Formula; System; Functional; Remark; d_avg of the bonds involved in the stretching mode [angstrom]
amorphous SiO₂ slab bearing 4.1 OH per square nanometer of surface; "band of the N-C stretch of CH2 bonded to C and N (mixed with the rock of CH3 bonded to C; C-C stretch of CH3 bonded to C; the 3rd highest in wavenumber of 3 such; one mode per cell) at the reacting site before the step O-H* + O-Hf(NEtMe)3* → (O)2Hf(NEtMe)2* + HNEtMe (earlier: Hf(NEtMe)4 binds at O-H and loses NEtMe as HNEtMe), lateral cell size 1.5 nm²"; rev-vdW-DF2; one small patch, and a learned potential made the glass; 1.468